Simulation summary

r²SCAN+U shifted to the HSE06 gap gives Cs2K4Fe2O5 (C2/m) a n (E ∥ b, λ = 589 nm) of 1.85, an index of refraction at 589 nm along a principal axis tilted 44° from a of 1.88 and a refractive index at 589 nm at 44° to the c axis of 1.92.
r²SCAN+U shifted to the HSE06 gap gives LiMnCrF6 (P-31c) a refractive index for 589 nm light polarised normal to the c axis of 1.54 and a refractive index along the c axis at 589 nm of 1.50.
r²SCAN shifted to the HSE06 gap predicts that Ra2ScO3Cl (P4/nmm) has a refractive index for 589 nm light polarised normal to the c axis of 1.94 and a refractive index along the c axis at 589 nm of 1.97.
r²SCAN+rVV10 shifted to the HSE06 gap predicts that KRbGeSe2S (#12) has a n (E ∥ b, λ = 589 nm) of 1.99, an index of refraction at 589 nm along a principal axis tilted 63° from a of 2.15 and a refractive index at 589 nm at 26° to the c axis of 2.21.
r²SCAN+rVV10 shifted to the HSE06 gap predicts that GaOF (#59) has a refractive index for 589 nm light polarised parallel to the a-axis of 1.72, a n (E ∥ b, λ = 589 nm) of 1.73 and a refractive index along the c axis at 589 nm of 1.67.
r²SCAN+rVV10 shifted to the HSE06 gap gives C26H20Mn2N4O12P2 (#2) an index of refraction at 589 nm along a principal axis tilted 32° from a of 1.54, a refractive index at 589 nm at 55° to the c axis of 1.84 and a refractive index at 589 nm at 46° to the c axis of 2.00.
r²SCAN+U shifted to the HSE06 gap predicts that KNaFeSi4O10 (P-1) has a n (λ = 589 nm, E at 53° to b) of 1.58, an index of refraction at 589 nm along a principal axis tilted 28° from a of 1.58 and a refractive index at 589 nm at 32° to the c axis of 1.59.
r²SCAN shifted to the HSE06 gap gives AlCuBaP2 (#67) a refractive index for 589 nm light polarised parallel to the a-axis of 3.20, a n (E ∥ b, λ = 589 nm) of 3.68 and a refractive index along the c axis at 589 nm of 3.43.